DFT results

We ran r²SCAN ΔSCF on r²SCAN+rVV10 geometries on a surface Mo atom (bonded to 2 O and 10 Mo, and to N of the adsorbate; 1.1 Å below the adsorbate-free surface's top heavy atom) beside intact adsorbed Zr(NMe2)4 on half-monolayer (2×1) phase of O in triply coordinated sites on Mo(110) (coverage 0.89 per nm²) (remark: its lab check passed, but had no case like this; partly dissociated, with a bond stretched by over 18%) and found that its Mo 3d5/2 BE (vs. EF, one-point calibration to experiment) is 228.37 eV, its ΔEB(Mo 3d5/2) relative to the substrate line is 0.48 eV, its initial-state Mo 3d5/2 chemical shift referenced to the substrate signal is 0.52 eV and its final-state contribution to the Mo 3d5/2 core-level shift relative to the substrate peak is -0.04 eV.